DFT results

1. Co2Y3Ge3 (Cmcm, no. 63), neutral Ge vacancy, Wyckoff site 8f, x = 0, y = 0.12, z = 0.04, Ge-rich chemical potential: DFT-r2SCAN defect formation energy without geometry optimisation 3.30 eV, ΔM_tot 1.2 μ_B
2. Ag2Sc (I4/mmm, no. 139), neutral Sc vacancy, Sc-rich conditions: DFT-r2SCAN defect formation energy without geometry optimisation 2.74 eV, ΔM_tot 0.0 μ_B
3. BiMg2O6P (Cmcm, no. 63), neutral O vacancy, Wyckoff position 8e at (0.17, 0, 0), O-rich limit: DFT-r2SCAN defect formation energy without geometry optimisation 5.07 eV, ΔM_tot 0.0 μ_B
4. Ca5As3 (P63/mcm, no. 193), neutral As vacancy, As-rich conditions: r2SCAN+rVV10 defect formation energy without geometry optimisation 4.50 eV, ΔM_tot -1.1 μ_B
5. filled skutterudite Pt4BaGe12, neutral Pt vacancy, Pt-rich conditions: DFT-r2SCAN (remark: ends as Ge on Pt's site beside a vacancy of Ge) defect formation energy without geometry optimisation 3.51 eV, ΔM_tot 0.0 μ_B
6. NiAs-type TiAs (P63/mmc, no. 194), neutral As vacancy, As-rich conditions: DFT-r2SCAN defect formation energy without geometry optimisation 4.19 eV, ΔM_tot 0.0 μ_B
7. 1T-HfTe2, neutral Te vacancy, Te-rich conditions: r2SCAN+rVV10 defect formation energy without geometry optimisation 3.71 eV
8. Ru2LaGe2 (I4/mmm, no. 139), neutral Ru vacancy, Ru-rich conditions: DFT-r2SCAN defect formation energy without geometry optimisation 1.78 eV, ΔM_tot 0.0 μ_B
9. NbMn2Se6 (C2/m, no. 12), neutral Se vacancy, 4i site at (0.14, 0, 0.52), Se-rich conditions: r2SCAN+rVV10 defect formation energy without geometry optimisation 1.33 eV, ΔM_tot 1.8 μ_B
10. Sn2RhNiSr (P4/nmm, no. 129), neutral Sn vacancy, Sn-rich growth, Wyckoff site 2b at x = 0.75, y = 0.25, z = 0.5: DFT-r2SCAN defect formation energy without geometry optimisation 2.28 eV, ΔM_tot 0.0 μ_B
11. Mn3Pd5 (Cmmm), neutral Mn vacancy, site 2a at 0 0 0, Mn-rich: DFT-r2SCAN defect formation energy without geometry optimisation 2.46 eV, ΔM_tot 5.1 μ_B
12. LiTa3O8 (P21/c), neutral Ta vacancy, site 4e at 0.25 0.74 0.42, Ta-rich: DFT-r2SCAN defect formation energy without geometry optimisation 19.80 eV, ΔM_tot 1 μ_B
13. Rh3ZrB (Pm-3m, no. 221), neutral Rh vacancy, Rh-rich conditions: DFT-r2SCAN defect formation energy without geometry optimisation 2.63 eV, ΔM_tot 0.0 μ_B
14. In2ZnCu2S5 (Cm, no. 8), neutral Zn vacancy, Zn-rich conditions: DFT-r2SCAN defect formation energy without geometry optimisation 2.21 eV
15. Cr2NiS4 (C2/m, no. 12), neutral S vacancy, 4i site at (0.37, 0, 0.02), S-rich conditions: DFT-r2SCAN defect formation energy without geometry optimisation 3.11 eV
16. GGG (Ga5Gd3O12), neutral O vacancy, O-rich conditions: DFT-r2SCAN defect formation energy without geometry optimisation 5.56 eV, ΔM_tot 0.0 μ_B